First-principles data

## AlBN<sub>2</sub> (space group P-4m2, #115)
LDA (VWN) results
computed band gap E<sub>g</sub>: 2.6 eV

## GaSe (space group Fm-3m)
r2SCAN+SOC results
computed band gap E<sub>g</sub>: 0.0 eV
measured: GaSe (2H): band gap 2.1 eV (indirect)

## lithium hafnium chloride (Li<sub>2</sub>HfCl<sub>6</sub>) (space group R-3, #148), -2% uniaxial deformation along [11-20]
mBEEF results
computed band gap E<sub>g</sub>: 4.7 eV

## lithium zinc indium oxide (LiZn<sub>2</sub>InO<sub>4</sub>) (space group I-42m, #121)
evGW0@PBEsol results
computed band gap E<sub>g</sub>: 2.8 eV

## Al<sub>2</sub>BaSiSe<sub>6</sub> (space group P1, #1)
HSE06 hybrid DFT results
computed band gap E<sub>g</sub>: 3.3 eV

## CdMgSi<sub>2</sub>Sb<sub>4</sub> (space group I-4, #82)
mBEEF results
computed band gap E<sub>g</sub>: 1.0 eV

## InGa3P2As2 (space group Pm), on the lattice of InGa3P2Sb2
HSE06 hybrid DFT results
computed band gap E<sub>g</sub>: 0.4 eV

## In<sub>2</sub>Si<sub>2</sub>O<sub>7</sub> (space group C2/m, #12), -2.4% uniaxial deformation along [010]
r2SCANh results
remark: doubtful: the step to a band edge, which was taken from another method's bands, may not hold here
computed band gap E<sub>g</sub>: 4.6 eV

## Nb<sub>3</sub>WSe<sub>4</sub>Te<sub>4</sub> (space group P3m1, #156)
r2SCAN+rVV10 results
computed band gap E<sub>g</sub>: 0.0 eV

## intermetallic BaMg<sub>2</sub>Ag<sub>3</sub> (space group P6/mmm, #191)
optB86b-vdW results
computed band gap E<sub>g</sub>: 0.0 eV

## Zr2Ti2GeSi (space group P4mm)
HISS results
computed band gap E<sub>g</sub>: 0.0 eV

## Mo<sub>3</sub>TiSe<sub>2</sub>Te<sub>6</sub> (space group P3m1, #156), +2% uniaxial deformation along [1-100]
HSE06 hybrid DFT results
computed band gap E<sub>g</sub>: 0.0 eV

## GaAl<sub>2</sub>In<sub>2</sub>Sb<sub>4</sub>As (space group Imm2, #44)
r2SCAN meta-GGA results
computed band gap E<sub>g</sub>: 0.4 eV

## SrPd2Al3 (space group P6/mmm), on the lattice of SrCu2Al3
DFT (PBEsol) results
computed band gap E<sub>g</sub>: 0.0 eV

## zinc telluride (ZnTe) (space group P-3m1, #164)
r2SCAN+D3(BJ) results
computed band gap E<sub>g</sub>: 1.3 eV
measured: ZnTe (sphalerite, F-43m): band gap 2.2 eV

## In2O3 (space group R-3)
HSE06 hybrid DFT results
computed band gap E<sub>g</sub>: 2.8 eV
measured: In2O3 (Ia-3): optical gap 3.7 eV

## intermetallic Mg<sub>2</sub>CuSn (space group P4/mmm, #123)
r2SCAN meta-GGA results
computed band gap E<sub>g</sub>: 0.0 eV

## intermetallic Sc<sub>3</sub>HfZr<sub>2</sub>Ni<sub>6</sub> (space group C2/m, #12), +2% biaxial strain parallel to (001)
r2SCAN+rVV10 results
computed band gap E<sub>g</sub>: 0.0 eV

## Y<sub>3</sub>O<sub>4</sub>Br (space group P4/mmm, #123)
rMS-RPBEl results
computed band gap E<sub>g</sub>: 2.3 eV

## lanthanum gallium oxide (La<sub>3</sub>GaO) (space group Pm-3m, #221), using the La<sub>3</sub>AlO cell parameters
HSE06 hybrid DFT results
computed band gap E<sub>g</sub>: 0.0 eV

## Fe5Ir (space group C2/m)
optB86b-vdW results
computed band gap E<sub>g</sub>: 0.0 eV

## Zr<sub>3</sub>CN (space group R32, #155)
HSE06 hybrid DFT results
computed band gap E<sub>g</sub>: 0.0 eV

## N<sub>2</sub>H<sub>8</sub>AtCl (space group F-43m, #216), under 1.5 GPa
PBEsol+SOC results
computed band gap E<sub>g</sub>: 3.2 eV

## ZrPd2 (space group Fmmm)
HISS results
computed band gap E<sub>g</sub>: 0.0 eV